HSE06@PBE run on W2SSe3 (Pmn21), sheet, 1 layer (remark: doubtful) finished: ionization energy = 5.58 eV